According to DFT (r2SCAN), an In atom (bonded to 5 O; 3.69 Å from the defect) at an O vacancy (charge +2; the missing O was bonded to 1 In, 1 Ga and 1 Zn; nearest metals In at 2.6 Å, Zn at 2.7 Å, Zn at 2.8 Å, Ga at 2.9 Å and In at 3.1 Å) in amorphous InGaZnO4 quenched at 270 K/ps (remark: not checked against measurements; a learned potential made the glass; includes a lasting rearrangement of the glass; without the cell's charged background, about 0.2 eV higher per unit of positive charge; with the core hole its sign may differ) has an initial-state In 1s core-level binding energy shift relative to the In average in the defect-free film of 0.19 eV and an initial-state ΔBE(In 1s) vs. the same atom without the defect of -0.08 eV.